Calculated properties

r2SCAN meta-GGA run on amorphous Ga-Zn oxide (Ga:Zn = 1:5), Ga atom (bonded to 4 O; 3.19 Å from the defect) at an O vacancy (charge 0; the missing O was bonded to 1 Ga and 3 Zn; nearest metals Ga at 1.6 Å, Zn at 1.7 Å, Zn at 2.6 Å, Zn at 2.8 Å and Ga at 3.2 Å) (remark: such values missed their lab check; a learned potential made the glass) finished: NQCC C_Q for Ga-71 = 21.0 MHz, electric-field-gradient (EFG) asymmetry η = 0.41
optB88-vdW//rev-vdW-DF2 run on Ni(CH2CHCH2)2* → Ni(CH2CHCH2)* + CH2CHCH2* on Ni-precovered, Si-terminated NiSi2(111) (15.6 Ni/nm²), slab area 1.15 × 10⁻¹⁴ cm² per cell (remark: the same calculation in rev-vdW-DF2 missed its lab check on clean surfaces' barriers; an earlier saddle may be higher; the top lies below the separated reactants or products) finished: reverse activation energy relative to the separately adsorbed products = 0.12 eV, E_TS relative to the gas-phase reactant = -2.37 eV
HISS run on AlN, Al interstitial, total magnetic moment 1 μB for q = 0 and 0 μB for q = -1, metastable configuration at q = 0 finished: ΔQ (0/-1) = 5.71 amu^½ Å, largest single-atom relaxation between charge states 0 and -1 = 0.57 Å
harmonic transition-state theory on r2SCAN+rVV10//rev-vdW-DF2 run on decomposition of MoBr4* to MoBr3* + Br* over silicon-terminated Mo3Si(110) with preadsorbed chlorine (7.4 atoms/nm²), slab area 1.35 × 10⁻¹⁴ cm² per cell (remark: the same calculation in rev-vdW-DF2 missed its lab check on clean surfaces' barriers; the layer rearranges into a higher form than its reference, and a lower one may exist; may be too fast, as any rise to the separated fragments isn't counted) finished: log10 k_f(200 °C) in s⁻¹ = 9.8, log10 k_f(300 °C) in s⁻¹ = 10.3, log10 k_f(400 °C) in s⁻¹ = 10.6